{"compound": "near-interface N vacancy in Si3N4/Si(001)", "system": "interface 1, depth 3.2 Å into a-Si3N4, 3 silicon neighbors", "method": "TASK", "remark": "one site in one model; a metastable level in HSE06; the same calculation in HSE06 missed its lab check", "E(+1/0) − EV, with EV of Si [eV]": 0.46}
{"compound": "near-interface trivalent silicon (two N back bonds, one O back bond), Si2N2O on Si(001)", "system": "distance from interface 2 into the amorphous Si2N2O: 3.4 Å", "method": "r2SCAN", "remark": "one site in one model; one charge is only metastable; the same calculation in HSE06 missed its lab check", "E(+1/0) − EV, with EV of Si [eV]": 1.35, "E(+1/-1) − EV, with EV of Si [eV]": 1.27, "E(0/-1) − EV, with EV of Si [eV]": 1.18}
{"compound": "extra hydrogen atom in an interstitial position near the (001) Si/SiO2 boundary (atomistic model 2)", "system": "d = 5.3 Å from interface 1 into a-SiO2, bonding: 1 O (q = +1), 1 Si (q = -1)", "method": "HISS", "remark": "one site in one model; one charge is only metastable; the same calculation in HSE06 missed its lab check", "E(+1/0) − EV, with EV of Si [eV]": 1.55}
{"compound": "interstitial H near the interfaces of Hf0.5Zr0.5O2 over SiO2 on Si(001)", "system": "1.5 Å into the amorphous Hf0.5Zr0.5O2 from interface 3, the second interface of SiO2 with Hf0.5Zr0.5O2, bonded to 1 O at charge +1, bonded to 1 Hf at charge -1", "method": "TASK", "remark": "one site in one model; the same calculation in HSE06 missed its lab check", "E(+1/-1) − EV, with EV of Si [eV]": 0.48}
{"compound": "interstitial H near the interface of Si4O5N2 on Si(001)", "system": "1.9 Å into the amorphous Si4O5N2 from interface 2, bonded to 1 N at charge +1, bonded to 1 Si at charge -1", "method": "HSE06", "remark": "one site in one model; its depth differs with its charge; this method missed its lab check", "E(+1/-1) − EV, with EV of Si [eV]": 1.11, "Ec − E(+1/-1), Si [eV]": 0.02, "thermodynamic transition level ε(+1/-1) relative to the valence band maximum of amorphous Si4O5N2 [eV]": 3.38, "trap level (+1/-1) below EC of a-Si4O5N2 [eV]": 2.62}
{"compound": "silicon vacancy close to the Si(001)/HfO2 interface", "system": "8.5 Å inside the Si from Si/HfO2 interface 1 (top (001) face of Si), site with 4 bonds to Si", "method": "TASK", "remark": "one site in one model; one charge is only metastable; the same calculation in HSE06 missed its lab check", "E(+2/+1) − EV, with EV of Si [eV]": -0.49, "E(+1/0) − EV, with EV of Si [eV]": -0.11}
{"compound": "an O vacancy near the interface of HfO2/SiO2 on Si(110)", "system": "4.8 Å into the amorphous HfO2 from interface 2, the first interface of SiO2 with HfO2, at a site bonded to 3 Hf", "method": "HISS", "remark": "one site in one model; one charge is only metastable; the same calculation in HSE06 missed its lab check", "E(+1/0) − EV, with EV of Si [eV]": 1.45}
{"compound": "near-interface O vacancy in Al2O3/Si(001)", "system": "depth 6.7 Å in a-Al2O3 from interface 1, top Si(001) face/Al2O3, site bound to 3 Al", "method": "HSE06", "remark": "one site in one model; a metastable level; includes a wider rearrangement of the stack; not converged with the cell's size; a lower structure may be missing; this method missed its lab check", "E(+2/+1) − EV, with EV of Si [eV]": 0.55, "Ec − E(+2/+1), Si [eV]": 0.58, "thermodynamic transition level ε(+2/+1) relative to the valence band maximum of amorphous Al2O3 [eV]": 3.27, "trap level (+2/+1) below EC of a-Al2O3 [eV]": 2.17}